First-principles data

Q: What does DFT-PBEsol give for ordered Pd2Ge0.5Sn0.5 (P-6m2)?
A: The V/N is 15.6 A^3/atom.